DFT results

r2SCAN+rVV10 with HSE06 band edges predicts that monoclinic ZnSiO3(110)/cubic HfO2(111) has a valence band offset ΔEv (positive if lower in the substrate) of -1.22 eV and a conduction band offset ΔEc (positive if lower in the substrate) of -1.10 eV. r2SCAN+rVV10 with HSE06 band edges predicts that trigonal BeF2(10-10)/rhombohedral Al2O3(01-12) has a valence band offset ΔEv (positive if lower in the substrate) of -3.09 eV and a conduction band offset ΔEc (positive if lower in the substrate) of -0.222 eV.